## glassy C:H (8 at.% H, ρ = 2.359 g/cm³)
r²SCAN+rVV10 results
remark: a learned potential made the glass
specific heat capacity in the harmonic approximation at 500 K: 1.32 J/g·K
specific heat capacity in the harmonic approximation at 600 K: 1.50 J/g·K